With a dielectric-dependent hybrid with spin–orbit coupling, we obtain for KTaO3/Ba0.5Sr0.5TiO3 on NaTaO3(001) (remark: this method failed a lab check: barrier for electrons) a conduction-band offset (Ba0.5Sr0.5TiO3 minus KTaO3) of 0.014 eV.

Calculations on the junction between In0.4375Ga0.5625As0.375Sb0.625 and In0.8125Al0.1875As grown on GaSb(001) with HSE06 with spin–orbit coupling yield a conduction-band offset (In0.8125Al0.1875As minus In0.4375Ga0.5625As0.375Sb0.625) of -0.207 eV, a valence-band offset (In0.4375Ga0.5625As0.375Sb0.625 minus In0.8125Al0.1875As) of 0.474 eV, a calculated energy gap of In0.4375Ga0.5625As0.375Sb0.625 of 0.280 eV and a calculated energy gap of In0.8125Al0.1875As of 0.548 eV.

Calculations on the junction between Ge and Si0.375Ge0.5625Sn0.0625 grown on Ge(001) with HSE06 with spin–orbit coupling yield a conduction-band offset (Si0.375Ge0.5625Sn0.0625 minus Ge) of -0.114 eV, a valence-band offset (Ge minus Si0.375Ge0.5625Sn0.0625) of 0.174 eV, a calculated energy gap of Ge of 0.716 eV and a calculated energy gap of Si0.375Ge0.5625Sn0.0625 of 0.775 eV.

Calculations on GaAs0.5625P0.4375/GaAs on GaAs(001) with HSE06 with spin–orbit coupling yield a conduction-band offset (GaAs minus GaAs0.5625P0.4375) of -0.246 eV, a valence-band offset (GaAs0.5625P0.4375 minus GaAs) of -0.122 eV, a calculated energy gap of GaAs0.5625P0.4375 of 1.672 eV and a calculated energy gap of GaAs of 1.304 eV.

With HSE06 with spin–orbit coupling, we obtain for the junction between AlAs0.75P0.25 and GaAs0.625P0.375 grown on GaAs(001) a conduction-band offset (GaAs0.625P0.375 minus AlAs0.75P0.25) of 0.224 eV, a valence-band offset (AlAs0.75P0.25 minus GaAs0.625P0.375) of -0.559 eV, a calculated energy gap of AlAs0.75P0.25 of 1.941 eV and a calculated energy gap of GaAs0.625P0.375 of 1.605 eV.

Calculations on the junction between Ba0.5Pb0.5ZrO3 and Ba0.5Pb0.5Hf0.75Ge0.25O3 grown on Ba0.5Pb0.5Hf0.75Ge0.25O3(001) with a dielectric-dependent hybrid with spin–orbit coupling (remark: this method failed a lab check: barrier for electrons) yield a conduction-band offset (Ba0.5Pb0.5Hf0.75Ge0.25O3 minus Ba0.5Pb0.5ZrO3) of -0.064 eV.

Calculations on the junction between Ge and In0.625Al0.375P grown on GaAs(110) with HSE06 with spin–orbit coupling (remark: this method failed a lab check: barrier for electrons) yield a conduction-band offset (In0.625Al0.375P minus Ge) of 0.206 eV.

With HSE06 with spin–orbit coupling, we obtain for the junction between Zn0.875Mg0.125S and ZnS grown on ZnS0.9375Se0.0625(001) a conduction-band offset (ZnS minus Zn0.875Mg0.125S) of 0.020 eV, a valence-band offset (Zn0.875Mg0.125S minus ZnS) of -0.127 eV, a calculated energy gap of Zn0.875Mg0.125S of 3.470 eV and a calculated energy gap of ZnS of 3.363 eV.

With a dielectric-dependent hybrid with spin–orbit coupling, we obtain for the junction between BiAl0.75Y0.25O3 and LaScO3 grown on KNb0.5Sb0.5O3(001) (remark: this method failed a lab check: barrier for electrons) a conduction-band offset (LaScO3 minus BiAl0.75Y0.25O3) of 2.277 eV.

Calculations on the junction between In0.3125Al0.6875As and InAs0.6875P0.3125 grown on InP(001) with HSE06 with spin–orbit coupling yield a conduction-band offset (InAs0.6875P0.3125 minus In0.3125Al0.6875As) of -0.813 eV, a valence-band offset (In0.3125Al0.6875As minus InAs0.6875P0.3125) of -0.265 eV, a calculated energy gap of In0.3125Al0.6875As of 1.709 eV and a calculated energy gap of InAs0.6875P0.3125 of 0.631 eV.

With HSE06 with spin–orbit coupling, we obtain for the junction between InP and In0.75Al0.25As grown on InAs0.625P0.375(110) a conduction-band offset (In0.75Al0.25As minus InP) of -0.032 eV, a valence-band offset (InP minus In0.75Al0.25As) of -0.246 eV, a calculated energy gap of InP of 1.062 eV and a calculated energy gap of In0.75Al0.25As of 0.783 eV.

Calculations on the junction between β-Al0.5In0.5GaO3 and β-Al0.75In0.25GaO3 grown on β-Ga2O3(001) with a dielectric-dependent hybrid with spin–orbit coupling yield a conduction-band offset (β-Al0.75In0.25GaO3 minus β-Al0.5In0.5GaO3) of 0.484 eV, a calculated energy gap of β-Al0.5In0.5GaO3 of 4.815 eV and a calculated energy gap of β-Al0.75In0.25GaO3 of 5.496 eV.

Calculations on the junction between Cd0.6875Mg0.3125Se and Zn0.0625Cd0.9375Se grown on CdSe(001) with HSE06 with spin–orbit coupling yield a conduction-band offset (Zn0.0625Cd0.9375Se minus Cd0.6875Mg0.3125Se) of -0.328 eV, a valence-band offset (Cd0.6875Mg0.3125Se minus Zn0.0625Cd0.9375Se) of -0.191 eV, a calculated energy gap of Cd0.6875Mg0.3125Se of 1.917 eV and a calculated energy gap of Zn0.0625Cd0.9375Se of 1.398 eV.

With HSE06 with spin–orbit coupling, we obtain for MgSe/Cd0.6875Mg0.3125S on InP(001) a conduction-band offset (Cd0.6875Mg0.3125S minus MgSe) of -0.862 eV, a valence-band offset (MgSe minus Cd0.6875Mg0.3125S) of -0.030 eV, a calculated energy gap of MgSe of 3.524 eV and a calculated energy gap of Cd0.6875Mg0.3125S of 2.632 eV.

Calculations on the junction between Hg0.625Zn0.375Se and MgSe0.625Te0.375 grown on GaSb(001) with HSE06 with spin–orbit coupling yield a conduction-band offset (MgSe0.625Te0.375 minus Hg0.625Zn0.375Se) of 1.926 eV, a valence-band offset (Hg0.625Zn0.375Se minus MgSe0.625Te0.375) of 0.479 eV, a calculated energy gap of Hg0.625Zn0.375Se of 0.419 eV and a calculated energy gap of MgSe0.625Te0.375 of 2.824 eV.

With HSE06 with spin–orbit coupling, we obtain for Hg0.25Zn0.625Mg0.125Se/Hg0.125Mg0.875S0.625Te0.375 on InP(001) a conduction-band offset (Hg0.125Mg0.875S0.625Te0.375 minus Hg0.25Zn0.625Mg0.125Se) of 0.705 eV, a valence-band offset (Hg0.25Zn0.625Mg0.125Se minus Hg0.125Mg0.875S0.625Te0.375) of -0.037 eV, a calculated energy gap of Hg0.25Zn0.625Mg0.125Se of 1.504 eV and a calculated energy gap of Hg0.125Mg0.875S0.625Te0.375 of 2.172 eV.

With HSE06 with spin–orbit coupling, we obtain for the junction between GaAs0.0625P0.75Sb0.1875 and Ge grown on Ge(110) (remark: this method failed a lab check: barrier for electrons) a conduction-band offset (Ge minus GaAs0.0625P0.75Sb0.1875) of -0.253 eV.

With HSE06 with spin–orbit coupling, we obtain for the junction between In0.4375Al0.5625As and GaAs0.125Sb0.875 grown on InP(001) a conduction-band offset (GaAs0.125Sb0.875 minus In0.4375Al0.5625As) of 0.203 eV, a valence-band offset (In0.4375Al0.5625As minus GaAs0.125Sb0.875) of -1.072 eV, a calculated energy gap of In0.4375Al0.5625As of 1.528 eV and a calculated energy gap of GaAs0.125Sb0.875 of 0.659 eV.

Calculations on the junction between In0.6875Ga0.3125P and In0.4375Al0.5625As grown on InP(001) with HSE06 with spin–orbit coupling yield a conduction-band offset (In0.4375Al0.5625As minus In0.6875Ga0.3125P) of 0.231 eV, a valence-band offset (In0.6875Ga0.3125P minus In0.4375Al0.5625As) of -0.032 eV, a calculated energy gap of In0.6875Ga0.3125P of 1.329 eV and a calculated energy gap of In0.4375Al0.5625As of 1.528 eV.

With HSE06 with spin–orbit coupling, we obtain for the junction between In0.1875Ga0.8125P and Al0.5625Ga0.4375As grown on GaAs(001) a conduction-band offset (Al0.5625Ga0.4375As minus In0.1875Ga0.8125P) of 0.149 eV, a valence-band offset (In0.1875Ga0.8125P minus Al0.5625Ga0.4375As) of -0.041 eV, a calculated energy gap of In0.1875Ga0.8125P of 1.849 eV and a calculated energy gap of Al0.5625Ga0.4375As of 1.956 eV.

With a dielectric-dependent hybrid with spin–orbit coupling, we obtain for β-Al1.5In0.5O3/β-Al0.25Ga1.75O3 on β-Ga2O3(010) a conduction-band offset (β-Al0.25Ga1.75O3 minus β-Al1.5In0.5O3) of -0.580 eV, a calculated energy gap of β-Al1.5In0.5O3 of 6.079 eV and a calculated energy gap of β-Al0.25Ga1.75O3 of 5.240 eV.

Calculations on the junction between Si0.8125Ge0.1875 and Si grown on Si0.8125Ge0.1875(001) with HSE06 with spin–orbit coupling yield a conduction-band offset (Si minus Si0.8125Ge0.1875) of -0.146 eV, a valence-band offset (Si0.8125Ge0.1875 minus Si) of 0.107 eV, a calculated energy gap of Si0.8125Ge0.1875 of 1.040 eV and a calculated energy gap of Si of 1.001 eV.

With HSE06 with spin–orbit coupling, we obtain for the junction between In0.75Ga0.25P and In0.125Al0.8125Ga0.0625As0.375P0.625 grown on GaAs(001) a conduction-band offset (In0.125Al0.8125Ga0.0625As0.375P0.625 minus In0.75Ga0.25P) of 0.096 eV, a valence-band offset (In0.75Ga0.25P minus In0.125Al0.8125Ga0.0625As0.375P0.625) of 0.258 eV, a calculated energy gap of In0.75Ga0.25P of 1.615 eV and a calculated energy gap of In0.125Al0.8125Ga0.0625As0.375P0.625 of 1.969 eV.

Calculations on the junction between Si0.375Ge0.625 and Ge grown on Si0.25Ge0.75(110) with HSE06 with spin–orbit coupling yield a conduction-band offset (Ge minus Si0.375Ge0.625) of 0.031 eV, a valence-band offset (Si0.375Ge0.625 minus Ge) of -0.347 eV, a calculated energy gap of Si0.375Ge0.625 of 0.962 eV and a calculated energy gap of Ge of 0.646 eV.